Calculated properties

ωB97M-V/C-PCM//B3LYP-D4 run on the aqueous cleavage of the Si-O bond of SiF3-OSiH3 (a cluster model of SiO2) by HF, 6 further explicit waters, etchant at 1 mol/L, associative path (remark: this method missed its lab check; no saddle was found, so a constrained structure stands in for it) finished: Gibbs free energy change at 25 °C from the separated reactants to transition state 1 (Si-F bond-forming step) = 47.8 kJ mol⁻¹
HISS run on N vacancy with added O near the interface of SiO2 on Si3N4 (model 2), distance from interface 1 into the amorphous Si₃N₄: 0.0 Å (remark: one site in one model; not checked against measurements) finished: E_bind of O (isolated-atom reference, positive = stable against loss of the atom), same charge 0 with and without the atom = 7.59 eV, E_bind of O (isolated-atom reference, positive = stable against loss of the atom), same charge -1 with and without the atom = 7.47 eV, binding energy of O relative to a free O atom (positive if bound), Fermi level at midgap of amorphous Si₃N₄ = 7.59 eV, E_bind of O (isolated-atom reference, positive = stable against loss of the atom), E_F at the amorphous Si₃N₄ CBM = 7.47 eV
r2SCAN + one-dimensional multiphonon theory with HSE06 coupling run on cubic yttrium sesquioxide (Ia3̄), Ni dopant on an Y site (Ni_Y), Y site, CN = 6 (O), d_avg = 2.28 Å, M = 2 μB (q = -1), 1 μB (q = -2), metastable at q = -1 (remark: one vibration describes it poorly; such values missed their lab check badly, and real capture can be far faster) finished: electron capture cross-section σ_n at 300 K via direct multiphonon emission, defect charge q = -1 before capture = 2.1e-18 cm²
LAK on r2SCAN geometries run on Si3Ge (P-4m2) with Bi on 1.04% of the Si sites (3.8×10²⁰ cm⁻³), ordered alloy, periodic array of neutral dopants, site beside 2 Si and 2 Ge, at the undoped r2SCAN lattice, site symmetry mm2, no spin-orbit coupling (remark: not checked against measurements; another form is close in energy, and other methods may prefer it) finished: impurity scattering potential for electrons (rms matrix element times cell volume) at q = 0.57 Å⁻¹ and 0.21 eV from the conduction band edge = 54 eV Å³